compound, symmetry, functional, stiffness matrix element C13 [GPa], stiffness matrix element C33 [GPa], stiffness matrix element C44 [GPa], Drude plasma energy ħω_p averaged over directions [eV], Drude ħω_p (ab-plane component) [eV], "bare c-axis plasma frequency ωp,c [eV]"
Ta2CAs, R3m, PBEsol, 195.1, 389.6, 175.3, 5.872, 5.714, 6.176